Simulation summary

At the r2SCAN meta-GGA level, monoclinic Zr3Co2Si4 [C2/m] shows a ΔEf of -0.8 eV per atom. According to r2SCAN meta-GGA, tetragonal CaAlSi [I41md] has a CIELAB lightness of 69, a CIELAB a* (+ red, − green) of 4, a b* value of -1 and a CIELAB chroma C* of 4. At the r2SCAN meta-GGA level, tetragonal Li8N2Te [I41md] shows a bulk modulus B of 50 GPa. At the r2SCAN meta-GGA level, cubic Laves phase SrPd2 [Fd-3m] shows a shortest Pd–Pd bond length of 2.78 Å and a NN Sr–Pd separation of 3.26 Å. According to HSE06 hybrid DFT, trigonal NaZnCrF6 [P-31c] has a largest magnitude of the magnetisation integrated over one Cr-centred atomic sphere of 2.44 μ_B. At the r²SCAN+rVV10 level, monoclinic NpHf2Se6 [C2/m] shows a hole mass 26° off the c-axis of 0.54 m0, a b-axis hole effective mass of 2.8 m0 and an effective hole mass 12° away from the [101] direction of 3.0 m0. At the r2SCAN meta-GGA level, orthorhombic Hf4AgIn [Cmmm] shows a mean Bader effective charge QB of Hf of 0.54 e, a mean Bader effective charge QB of Ag of -1.06 e and a mean Bader effective charge QB of In of -0.74 e. According to r2SCAN meta-GGA, tetragonal EuIr2GeSi [I4mm] has a volume magnetization μ0M of 0.91 T and a spin polarisation at the Fermi level of 45 %. At the r²SCAN+U level, tetragonal Ba3CoO5 [I4/mcm] shows a mean Bader effective charge QB of Ba of 1.56 e, a mean Bader effective charge QB of Co of 1.65 e and a mean Bader effective charge QB of O of -1.26 e. According to HSE06 hybrid DFT, KTl2IrCl8 [P2/m] has a theoretical energy band gap of 0.0 eV. According to r2SCAN meta-GGA, monoclinic ordered Hf0.25Zr0.75Pd [Pm] has a density of states at the Fermi energy of 0.76 per eV per atom. According to r2SCAN meta-GGA, Ca2Cu3AlSi4 [P-4m2] has a density of states at the Fermi energy of 0.22 per eV per atom. At the r2SCAN meta-GGA level, tetragonal MgFeAs [P4/nmm] shows a CIELAB lightness of 72, a CIELAB a* (+ red, − green) of -1, a b* value of 5 and a CIELAB chroma C* of 5. According to r²SCAN+rVV10, triclinic C23H45N3O3 [P1] has a valence-band separation Ev1 − Ev2 of 0.03 eV. According to r²SCAN+rVV10 shifted to the HSE06 gap, C10H10O6 [C2/c] has a long-wavelength refractive index of 1.78, a clamped-ion dielectric permittivity ε(∞) of 3.17, an optical constant n at 589 nm of 1.85, a long-wavelength birefringence of 0.424, a birefringence at 589 nm of 0.520 and a V-number of 11. According to r²SCAN+rVV10, triclinic C8H11N5 [P-1] has an effective hole mass 16° away from the [10−1] direction of 13 m0 and an effective hole mass 12° away from the [101] direction of 36 m0.